Calculated properties

Within r2SCAN, neutral Au_Si (3-fold site) in Y2Au2Si3 (space group P2_1/m) (vs. pure elements, 28 atoms/cell) (remark: doubtful) is found to have a ΔEf of -0.48 eV.

The (110) face of MgNbCo2 (space group P4/mmm) (film thickness 4.3 Å) was studied in HSE06, where its total magnetic moment per atom equals 0.37 Bohr magnetons per atom.

Within r2SCAN, the (001) face of VAl12 (space group Im-3) (film thickness 7.5 Å) is found to have an E_vac − EF of 4.19 eV.

The (11-20) face of RbScS2 (space group R-3m) (film thickness 11.4 Å) was studied in HSE06, where its computed energy gap equals 2.96 eV.

Nb_Ta in ZrTaS2Te2 (space group P3m1) (site fraction 1/4) was studied in optB88-vdW, where its N(E) within ~0.4 eV of EF equals 0.498 states/eV per atom.

TiVNi2Si2Ge2 (space group Fmmm) was studied in MACE-MPA-0 (machine-learned potential) (remark: doubtful: it relaxed to a cell whose proportions differ from the given one's by over 8%), where its mean atomic volume equals 13.0 Å³/atom.

The (100) face of Mg3PdIn (space group C2/m) (film thickness 10.2 Å) was studied in r2SCAN, where its average nearest-neighbor distance equals 2.728 angstrom, its z_max − z_min of the slab's atomic positions equals 8.256 angstrom and its shortest interatomic distance d_min equals 2.650 angstrom.

Within OFR2, Pt4NiAu (space group P4/mmm) is found to have a N(E) within ~0.4 eV of EF of 1.099 states/eV per atom, a spin polarisation near the Fermi level of -12.81 % and a maximum spin magnetic moment on a single atom of 0.892 Bohr magnetons.

The (010) surface of CdZnO2 (space group Cmc21) (12.6 Å film) was studied in r2SCAN+SOC, where its E_vac − E_VBM equals 5.43 eV.

Within HSE06, Ca_Bi in tetragonal zircon bismuth vanadate (site fraction 1/6) (remark: doubtful: it includes the strain energy of another functional's geometry) is found to have a substitution energy E_sub of -2.27 eV.

Within PBEsol, LaPt2Ge (space group Cmcm) is found to have a mean atomic volume of 20.1 Å³/atom.

Within PBEsol+D3(BJ), neutral v_N in CuH3NCl (space group I2_13) (48-atom supercell) is found to have a net μ_spin per cell of 0.999 Bohr magnetons and a maximum spin magnetic moment on a single atom of 0.163 Bohr magnetons.

Within N12-SX, a thin (001)-oriented layer of Tl2ZrBr6 (thickness t ≈ 12 Å (ordered-cell indices), Cl substitution at the outermost Br sites) is found to have an electron affinity (EA) of 3.43 eV.

A neutral F vacancy (3-fold site) in Ba2CuF6 (space group Cmce) (36-atom cell, from the pure elements) was studied in r2SCAN+rVV10 (remark: doubtful: it includes the strain energy of another functional's geometry), where its ΔEf equals 4.21 eV.

Sn_Zn in kesterite Cu2ZnGeTe4 (site fraction 1/4) was studied in BEEF-vdW, where its computed largest Eg near the Fermi energy equals 0.336 eV and its computed electronic gap between occupied and empty levels equals 0.000 eV.

Within r2SCAN, the (101) face of Ti4SiBi2 (space group I4/mcm) (film thickness 4.4 Å) is found to have an E_vac − EF of 4.27 eV.

Within SevenNet-0 (machine-learned potential), neutral v_O (3-fold site) in Sc6IrO12 (space group R-3) (vs. pure elements, 38 atoms/cell) is found to have a ΔEf of 1.51 eV.

The (11-20) face of CsPbBiCl6 (space group P312) (film thickness 3.7 Å) was studied in PBEsol+D3(BJ), where its computed lowest direct bandgap equals 3.012 eV.

Si_Te (3-fold site) in α-antimony telluride (16.7% Si substitution) was studied in r2SCAN+rVV10, where its lattice constant a equals 4.155 angstrom, its c-axis lattice parameter equals 30.70 angstrom, its mean dopant–neighbour distance over the 3 closest atoms equals 2.668 angstrom and its atomic volume change ΔΩ/Ω0 equals -7.138 %.

Sb substituting for Ge in Au3Cu2Ge (space group P4/mmm) (1 in 4) was studied in r2SCAN-L (remark: doubtful: it includes the strain energy of another functional's geometry), where its substitution energy E_sub equals 0.01 eV.

Within LDA, the (100) face of TiPt7 (space group I4/mmm) (film thickness 7.8 Å) is found to have a N(E) within ~0.2 eV of EF of 0.985 states/eV per atom.

Cu_Mg in BaCaMg (space group I4mm) (site fraction 1/9) was studied in r2SCAN+SOC (remark: doubtful: it includes the strain energy of another functional's geometry), where its substitution energy E_sub equals 0.44 eV.

Within SOGGA11, neutral v_Sn in Ti2CuSn (space group P4/mmm) (32-atom supercell) is found to have a N(E) within ~0.4 eV of EF of 1.116 states/eV per atom.

Within HSE06, neutral Ca_Y in CaYAgCu (space group F-43m) (vs. pure elements, 32 atoms/cell) (remark: doubtful: it includes the strain energy of another functional's geometry) is found to have a ΔEf of 0.15 eV.